r²SCAN on r²SCAN+rVV10 geometries run on amorphous HfO2 with 6.7 F atoms/nm², O atom (bonded to Mo, and to Hf of the surface; one of 2 alike) of intact adsorbed MoO2Cl2, adsorbed at a surface density of 0.84 × 10¹⁴ per cm² (remark: one small patch, and a learned potential made the glass; the surface is metastable, as it has a lower form; at best metastable, as a reacted form is lower; less sure, as electrons probably drifted into a level that the hole pulls down) finished: Bader atomic charge q(O) in the core-hole final state, hole charge counted = -0.58 e, change in adsorbate Bader electron population from the ground state to the core-hole state (overestimates electron transfer) = 0.32
LDA run on CaO in the rock-salt structure with Ba occupying 4 of the 16 Ca sites in the cell, single quasirandom supercell with P1 symmetry at zero stress (remark: not checked against measurements) finished: calculated electronic band gap = 2.67 eV
PBEsol on HSE06 geometries run on monoclinic ZrO2 (space group P21/c), Nb on Zr's site next to interstitial H, charge -1, spin 1/2, about C1 symmetry, nucleus: O with 3 Zr at 2.13 to 2.23 Å and 1 Nb at 2.24 Å, 2.24 Å from the atom with the most spin finished: isotropic ¹⁷O hyperfine constant A_iso = 0.89 MHz, anisotropic part b of the ¹⁷O hyperfine interaction (A∥ = a_iso + 2b) = -3.08 MHz, e²qQ/h for ¹⁷O = -1.36 MHz, atomic spin population (Voronoi partitioning) = 0.029 electrons
HSE06-D3(BJ)//r²SCAN+rVV10 run on α-cristobalite SiO2 cut along the (101) plane and hydroxylated to 4.9 Q³ Si–OH groups per nm², etch step (*O)2(*S)SiF + HF(g) + NH3(g) → (*O)2SiF2 + *SH + NH3(g) (HF breaking the Si-S back bond, with NH3 as the proton's relay; S in place of one of the site's O neighbours), in-plane cell area of 1.63 nm² (remark: r2SCAN+rVV10 missed its lab check on barriers) finished: transition state energy ETS referenced to the free reactants = -0.45 eV, ΔE‡_rev (adsorbed products → TS) = 0.32 eV
r²SCAN+rVV10 run on methyl-terminated OSG (SiCOH) with Me/Si = 1.0 (Si22C22O33H66 cell), reaction Si-O + CH3OH → Si-OCH3 + H-O of one molecule with one Si-O bond, after reaction at a typical Si–O bond with length 1.62 Å and Si–O–Si angle 132°, attacked Si initially having 3 O and 1 C neighbors, leaving O having 2 Si (remark: the glass is a bond-switching model) finished: Bader charge on the attacked Si atom = 3.14 e, partial charge (Bader) on the leaving O = -1.51 e, partial charge (Bader) on the molecule's O = -1.39 e, Bader charge of the transferred hydrogen = 0.68 e
r²SCAN+rVV10 run on Pca2₁ ZrO2 with Sc on 12.5% and W on 6.25% of the cation sites, zero stress, single Zr26Sc4W2O64 SQS, homogeneous polarization switching via Pbcm, O ions crossing the cation planes finished: volume per cation at the transition state = 32.74 Å3, calculated electronic band gap (at the transition state) = 2.45 eV
r²SCAN run on B diffusion along the coincidence-site-lattice interface between Mo(110) and β-Si3N4(0001), lattices matched 15:2 by surface cells, in-plane rotation 19.5°, Si3N4 lattice strained to fit by 3.6% and 1.5% (remark: this method missed its lab check; an idealized interface; some host atoms leave their sites in the lowest form) finished: Q = E_f + Em along [-111] (E_f = 0 if no defect must form) = 2.25 eV, Q = E_f + Em along [1-12] (E_f = 0 if no defect must form) = 1.97 eV, activation energy in the easiest direction minus the bulk value = 0.68 eV, activation energy in the easiest direction minus the bulk value, plus the segregation energy = -1.48 eV
PW6B95-D3(BJ)//ωB97X-D3(BJ) run on the gas-phase protolysis PtCl2(CO)2 + H2O2 → Pt(OOH)Cl(CO)2 + HCl (remark: the same calculation in ωB97M-V missed its lab check on activation energies) finished: ΔH‡ (298 K, singlet path, vs. separated reactants) = 67.7 kJ/mol
RPBE-D3//r²SCAN+rVV10 run on SiH(NMe2)3 adsorbed on fluorinated rutile SnO2(110), with 4.7 terminal F and 4.7 bridging F per nm², molecular adsorption, coverage 0.78 nm⁻² (remark: not checked against measurements; the gap nearly closes, so it's sensitive to the cell and method; depends on the slab's thickness; at best metastable, as a reacted form is lower in r2SCAN+rVV10) finished: ΔE_ads (negative means binding) = -1.65 eV
r²SCAN run on Be-Ti co-doped h-BN-like AlN (16.7% Be, 16.7% Ti of cation sites), constrained to be planar, cell and ions relaxed to zero stress, single Al32Be8Ti8N48 SQS cell (remark: the same calculation in HSE06 missed its lab check) finished: calculated electronic band gap (counting any defect levels) = 0.58 eV
harmonic transition-state theory on rev-vdW-DF2 run on fragmentation of surface-bound Rh(acac)(CO)2 into Rh(CO)2 and acac adsorbates on rhodium (100), acac: acetylacetonate (remark: this method missed its lab check on barriers) finished: 200 °C forward rate constant, log10(k/s⁻¹) = 2.7, 300 °C forward rate constant, log10(k/s⁻¹) = 4.7, 400 °C forward rate constant, log10(k/s⁻¹) = 6.0, log10 of the reverse rate coefficient in s⁻¹ per surface site at 300 °C, for unit coverages of the reacting species = 5.1, log10 of the reactive sticking probability at 300 °C = 0.0
LAK on r²SCAN geometries run on amorphous Ga-Zn-O with Ga:Zn = 1:5, Zn atom (bonded to 4 O; 3.19 Å from the defect) at an O vacancy holding two H (charge 0; as two H on metals; the missing O was bonded to 1 Ga and 3 Zn; nearest metals Ga at 1.8 Å, Zn at 2.0 Å, Zn at 2.7 Å, Zn at 2.8 Å and Zn at 3.1 Å) (remark: such values missed their lab check; a learned potential made the glass) finished: ⁶⁷Zn quadrupole coupling constant (C_Q) = 16.5 MHz
r²SCAN ΔSCF on r²SCAN+rVV10 geometries run on GaN(0001), with OH on three in four of the top Ga atoms and H2O on the rest, F atom (in F6Mo; bonded to Mo; accepting an H bond from O; one of 4 alike) of reacted MoF6 (turned into F6MoO (with O from the slab, on Ga)), coverage 0.95 per nm² (remark: its lab check passed, but had no case like this; the slab has an unscreened polarization field; the surface is metastable, as it has a lower form; the slab's own field lowers the top's lines by roughly 0.2 eV against the substrate's; other products may be lower) finished: binding energy Eb of the fluorine 1s level with respect to the vacuum level of the surface without adsorbates (calibrated to one measured line) = 689.86 eV
rev-vdW-DF2 run on reaction Ir(MeCp)(cod)* → Ir(cyclo[CCH2CH2CHCHCH2CH2CH])(MeCp)* + H* on Ir(211) precovered with 7.7 NH per nm², 1.82 nm² cell, cod: 1,5-cyclooctadiene (remark: this method missed its lab check on clean surfaces' barriers; DFT didn't follow the whole path) finished: activation energy from the adsorbed reactant = 0.88 eV
r²SCAN run on amorphous Ga-Zn-O with Ga:Zn = 5:1, Ga atom (bonded to 4 O at 1.82 to 1.87 Å) (the lower in coupling of 2 such), quenched structure 7, no defects (remark: such values missed their lab check; a learned potential made the glass) finished: ⁷¹Ga quadrupole coupling constant (C_Q) = -10.8 MHz, asymmetry ηQ of the quadrupole coupling tensor = 0.81
r²SCAN run on cubic ruthenium silicide (RuSi) (space group Pm-3m), antimony diffusion by exchange with a vacancy, Sb substituting for Ru together with an Ru vacancy as the initial state, whose lowest-energy solute-vacancy complex places Sb on an Si site finished: Bader atomic charge of antimony in the transition-state configuration = 0.20 e, magnetic moment of Sb at the transition state = 0 Bohr magnetons, relaxation volume at the saddle point = 17.5 Å3, shortest Sb–Ru separation in the transition-state geometry = 2.64 angstrom, shortest Sb–Si separation in the transition-state geometry = 2.67 angstrom